TASK on r2SCAN geometries gives GaAs (F-43m) with Ge on 6.25% of the Ga sites (1.4×10²¹ cm⁻³) (periodic array of neutral dopants, at the undoped r2SCAN lattice, no spin-orbit coupling) (remark: the same calculation in HSE06 missed its lab check) a theoretical change in Eg on adding as many electrons to the undoped host in jellium of -0.020 eV. LAK on r2SCAN geometries predicts that InGaZnO4 (R3m) containing 1.4×10²¹ cm⁻³ of Nb_Ga defects (11.1% of Ga sites) (non-SOC calculation, crystal with distinct Ga and Zn layers, ordered array of charge-neutral dopants, local symmetry Cs, undoped lattice constants from r2SCAN) (remark: the same calculation in HSE06 missed its lab check; another form is close in energy, and other methods may prefer it) has a theoretical change in Eg on adding as many electrons to the undoped host in jellium of 0.017 eV, a shift of the absorption edge to higher energy in the dopant-free host with the same number of extra electrons in jellium of 1.343 eV, a m*_opt (undoped host + jellium, same electron concentration) of 0.465 m_0 and an unscreened free-carrier plasma energy of the undoped crystal with as many electrons and a uniform neutralising background of 2.01 eV. HSE06 on r2SCAN geometries gives Si-doped InP (F-43m, 7.3×10²⁰ cm⁻³, 3.7% of In sites substituted) (ordered neutral dopants, r2SCAN+rVV10 lattice parameters of the pristine host, spin-orbit coupling neglected) (remark: this method missed its lab check) a theoretical change in Eg on adding as many electrons to the undoped host in jellium of -0.043 eV. DFT-r2SCAN gives GaN (P63mc) with Sn on 6.25% of the Ga sites (2.7×10²¹ cm⁻³) (periodic array of neutral dopants, at the undoped r2SCAN lattice, no spin-orbit coupling) (remark: the same calculation in HSE06 missed its lab check) a theoretical change in Eg on adding as many electrons to the undoped host in jellium of -0.053 eV, a shift of the absorption edge to higher energy in the dopant-free host with the same number of extra electrons in jellium of 2.169 eV, a m*_opt (undoped host + jellium, same electron concentration) of 0.637 m_0 and an unscreened free-carrier plasma energy of the undoped crystal with as many electrons and a uniform neutralising background of 2.44 eV. r2SCAN on r2SCAN+rVV10 geometries predicts that 2H-MoSe2 (P63/mmc) substitutionally doped with chlorine to 6.7×10²⁰ cm⁻³ (2.08% of the selenium sites) (periodically doped bulk layered solid, neutral dopants, cell held at the pristine r2SCAN+rVV10 size and shape, no spin-orbit interaction) (remark: the same calculation in HSE06 missed its lab check) has a theoretical change in Eg on adding as many electrons to the undoped host in jellium of -0.002 eV. DFT-r2SCAN predicts that Si (Fd-3m) with Al on 1.56% of the Si sites (7.7×10²⁰ cm⁻³) (periodic array of neutral dopants, at the undoped r2SCAN lattice, no spin-orbit coupling) (remark: the same calculation in HSE06 missed its lab check) has a theoretical band-gap change ΔEg for jellium hole doping of the pure host to the same carrier concentration of 0.016 eV, an optical mass m_opt with the acceptors replaced by host atoms and jellium at the same hole count of 0.366 m_0 and an unscreened plasma energy of the pristine host with as many holes and a uniform compensating background charge of 1.71 eV. LAK on r2SCAN geometries predicts that B-doped 4H-SiC (P6₃mc, 1.0×10²¹ cm⁻³, 2.08% of C sites substituted) (uncharged dopants in a regular array, each on a quasi-cubic site next to 4 silicon atoms, r2SCAN lattice as before doping, 3m symmetry at the dopant, SOC ignored) (remark: the same calculation in HSE06 missed its lab check; another form is close in energy, and other methods may prefer it) has a theoretical band-gap change ΔEg for jellium hole doping of the pure host to the same carrier concentration of 0.026 eV, an optical mass m_opt with the acceptors replaced by host atoms and jellium at the same hole count of 1.07 m_0 and an unscreened plasma energy of the pristine host with as many holes and a uniform compensating background charge of 1.14 eV. DFT-r2SCAN gives In2O3 (Ia-3) with Ti on 6.25% of the In sites (1.9×10²¹ cm⁻³) (periodic array of neutral dopants, site beside 6 O, at the undoped r2SCAN lattice, site symmetry 2, no spin-orbit coupling) (remark: the same calculation in HSE06 missed its lab check; another form is close in energy, and other methods may prefer it) a theoretical change in Eg on adding as many electrons to the undoped host in jellium of -0.041 eV, a shift of the absorption edge to higher energy in the dopant-free host with the same number of extra electrons in jellium of 1.685 eV, a m*_opt (undoped host + jellium, same electron concentration) of 0.462 m_0 and an unscreened free-carrier plasma energy of the undoped crystal with as many electrons and a uniform neutralising background of 2.39 eV.